formula; space group; case; functional; remark; conduction-band effective mass [m_e]; experiment
alpha-AlF3; R-3c; under an applied pressure of 4 GPa; PBE; -; 0.54; -
Ge5SnN8; Pm; +0.5% isotropic strain within the (100) plane; PBEsol; -; 0.19; -
rhombohedral BiAlO3; R3c; -2.25% (0001) biaxial strain, out-of-plane dimension fixed; PBEsol; -; 0.36; -
SbFeO3; R3m; ε = +1.5% along [0001], all other strain components zero; r2SCAN+rVV10; -; 2.88; -
SrAl2HfO6; Imm2; -; PBE+U; -; 1.20; -
ZnSnO3; R32; -; PBE+D3(BJ); -; 0.16; -
Mg2Cd2P2BrCl; C2; -; PBE; doubtful; 0.23; -
CaZnO2; R3m; -; mBJ; -; 0.43; -
KCl; -; -; SCAN; -; 0.45; electron mass = 0.922 m_e (polaron mass, low temperature, cyclotron resonance)
LiAlSn2O6; R3; -; PBE; -; 0.31; -
Al5As4Sb; Cm; -; PBE+D3; doubtful; 0.33; -
Ca2HfSnO6; Pmm2; -; r²SCAN; -; 0.39; -
InGaN2; P3m1; +1.2% shear strain between [0001] and [1-100]; PW91; -; 0.06; -
TiSi2C3; P3m1; -4.5% biaxial strain in the (0001) plane, other dimensions held; PBE; -; 0.73; -
SrFe2P4O14; P-1; +3% biaxial strain in the (001) plane, other dimensions held; PBEsol; "not the ground state; doubtful"; 6.11; -
HfZrGe2O8; C2/m; -; PBE; -; 0.34; -